Simulation summary

the gas-phase reaction AsH2(NEtMe) → AsH3 + MeN=CHMe was studied in ωB97M(2)//ωB97M-V (remark: not checked against measurements), where its activation enthalpy at 298 K (one step) equals 268.9 kJ/mol. Within transition-state theory on CCSD(T)//PBE0-D3(BJ), the gas-phase reaction BBr3 + H2S → BBr2(SH) + HBr (remark: not checked against measurements; the barrier from the reactants' complex may be much higher) is found to have a log10 of the rate per molecule in s⁻¹ under 100 Pa of the co-reactant (200 °C) of -5.6, a log10 of the rate per molecule in s⁻¹ under 100 Pa of the co-reactant (300 °C) of -4.1 and a log10 of the rate per molecule in s⁻¹ under 100 Pa of the co-reactant (400 °C) of -3.1. Within r2SCAN-D4//ωB97X-D3(BJ), the gas-phase dissociative ionization e⁻ + SnH(NMe2) → SnH⁺ + NMe2 + 2 e⁻ (remark: not checked against measurements) is found to have a thermochemical threshold energy at 0 K of 10.02 eV. gaseous Ag(CO)⁻ (singlet, in loosely held pieces, anion of: carbonylsilver) was studied in ωB97X-D3(BJ), where its zero-point energy equals 0.145 eV. Within r2SCAN molecular dynamics, the recoil ejection of Cl from the surface of Si0.5Ge0.5(100)-(2×1), with one H on each dimer atom, then modified (H replaced by Cl: 6.5 per nm²) (kick along the outward normal to the Cl atom, which has 1 Cl-Ge bond to the surface and is outermost, 1.22 nm² cell at 0 K, one trajectory after a recoil of 4.014 eV) is found to have a force pulling the Cl back (at 13.19 fs) of 2.34 eV/Å, a force pulling the Cl back (at 25.17 fs) of 1.98 eV/Å, a force pulling the Cl back (at 43.24 fs) of 1.44 eV/Å, a force pulling the Cl back (at 66.26 fs) of 0.68 eV/Å and a force pulling the Cl back (at 94.08 fs) of 0.32 eV/Å. C on N's site next to a vacancy of N in beta-Si3N4 (P63/m) (charge +1, spin 1/2, on the N site with 3 Si at a mean 1.74 Å and the N site with 3 Si at a mean 1.74 Å, about C1 symmetry, nucleus: N with 3 Si at 1.72 to 1.74 Å, 2.8 Å from the atom with the most spin) was studied in r2SCAN on HSE06 geometries (remark: this charge is never the stable one), where its quadrupole coupling eQVzz/h of ¹⁴N equals -2.03 MHz and its net spin on the atom (in its Voronoi cell) equals 0.029 electrons. Within transition-state theory on rev-vdW-DF2//r2SCAN+rVV10, the reaction O-H* + MoF6 → O-MoF5* + HF (first ligand exchange) on hydroxylated m-HfO₂(1̄11) (2.3 terminal OH nm⁻², 2.3 bridging OH nm⁻²) (slab model with a 1.31 nm² lateral cell) (remark: r2SCAN+rVV10 missed its lab check on barriers; other bonds change too) is found to have a log10 of the rate constant of crossing the barrier in s⁻¹ (from the adsorbed state, 100 °C) of 4.5, a log10 of the rate constant of crossing the barrier in s⁻¹ (from the adsorbed state, 200 °C) of 6.4, a log10 of the rate constant of crossing the barrier in s⁻¹ (from the adsorbed state, 300 °C) of 7.7 and a log10 of the rate constant of crossing the barrier in s⁻¹ (from the adsorbed state, 400 °C) of 8.5. A Ga atom (bonded to 4 O at 1.80 to 1.95 Å) in amorphous 2:1:1 indium-gallium-zinc oxide (defect-free, melt-quenched sample 7) was studied in HSE06 on r2SCAN geometries (remark: such values missed their lab check; a learned potential made the glass), where its quadrupole coupling C_Q of ⁷¹Ga equals -25.0 MHz. A Ga atom (neighbours O at 1.82, 1.86 and 1.90 Å; nearest metal Ga at 2.94 Å; 4.78 Å from the defect) with the most spin in its sphere at an O vacancy holding one H (charge 0; as H on metal; the missing O was bonded to 3 Ga; nearest metals Ga at 1.8 Å, Ga at 1.8 Å, Ga at 1.9 Å, Ga at 3.1 Å and Ga at 3.7 Å) in Ga₂O₃ (amorphous) was studied in DFT (r2SCAN) (remark: not checked against measurements; a learned potential made the glass; this method's Ga and In couplings were 30 to 70% too small in two measured radicals; the isotropic part lacks core polarization; this form is never the stable one in HSE06), where its isotropic ⁶⁹Ga hyperfine coupling equals 2481 MHz, its principal ⁶⁹Ga hyperfine value (smallest in size) equals 2402 MHz, its principal ⁶⁹Ga hyperfine value (middle in size) equals 2406 MHz and its principal ⁶⁹Ga hyperfine value (largest in size) equals 2633 MHz. Within HSE06 on r2SCAN+rVV10 geometries, Al in place of Hf paired with a vacancy of O at the 180° domain wall on (010) in polar orthorhombic (Pca21) Hf0.5Zr0.5O2 (with the tetragonal pattern kept and the polar layers in register, cations ordered in planes that alternate along c, charge +1, defect at (0, 0, 0) and (-0.25, -0.25, -0.25) of the non-polar parent's cell, 3-fold O site, one defect per 53 Å² of wall, wall moving with oxygen staying in its cation tetrahedron) (remark: not checked against measurements; the defect partly reverses its neighbours; the wall slides freely from some places; only estimated from the clean wall's barrier; uncorrected for its images' field, which can attract the wall) is found to have a highest overall climb for the wall to pass the defect (easier direction) of 0.956 eV and a highest overall climb for the wall to pass the defect (harder direction) of 1.531 eV. Within ωB97X-D3(BJ), the reactant complex of the gas-phase ligand exchange Rh(CH2CHCHCH2)Cp + AlCl3 → Rh(CH2CHCHCH2)Cl + AlCpCl2 (multiplicity = 1) is found to have a Al-C distance (bond that the reaction forms) of 2.91 Å and a Al-C Mayer bond order (bond that the reaction forms) of 0.06. TiO₂ in the anatase structure with 1 interstitial Be accompanying 1 Be-for-Ti substitution per 8 formula units (most stable arrangement identified, P1 cell fully relaxed at 0 GPa) was studied in DD-PBE0 on r2SCAN+rVV10 geometries (remark: not checked against measurements), where its theoretical band gap equals 3.5 eV.